Simulation summary

With HSE06, we obtain for interstitial H in a stack of orthorhombic Hf0.5Zr0.5O2 between TiN(111) electrodes with 5.6 more O per nm² (2.6 Å inside the electrode from interface 1, 6.3×10¹³ per cm²) (remark: one site in one model; run without spin) a QTAIM atomic charge of H of -0.43 e.